Computed values

With HSE12s, we obtain for the (110) face of Ta2VW3 (P4/mmm) (d_slab = 6.7 Å) a calculated band-gap energy of 0.00 eV.
Calculations on a slab model of the (001) surface of HfTaSi (film thickness ~7 Å, plane indexed on the ordered lattice) with WC yield a calculated band-gap energy of 0.00 eV.